Simulation summary

a Si dangling bond (backed by two Si and one O) near the interface of HfO2/SiO2 on Si(001), 0.6 Å into the Si from interface 1, the upper (001) face of Si against SiO2, total charge 0, reaction: Si-H + HCl → Si-Cl + H2
functional: RPBE
remark: one path at one site in one model; the products have a lower arrangement; not checked against measurements
energy of the final state with respect to the neutral passivated site alone and a free HCl molecule: 0.93 eV

Ge2O≡Si• center near the interface of HfO₂/SiO₂ with Si₀.₇₅Ge₀.₂₅(001) coherently strained to Si, 0.4 Å into the Si0.75Ge0.25 from interface 4, the lower (001) face of Si0.75Ge0.25 against SiO2, total charge 0, reaction: among the atoms of Si-H + HCl, a step that breaks Si-H, O-H and Hf-Cl and forms Si-Cl and H-H
functional: RPBE
remark: one path at one site in one model; the products have a lower arrangement; not checked against measurements
energy of the final state with respect to the neutral passivated site alone and a free HCl molecule: 0.27 eV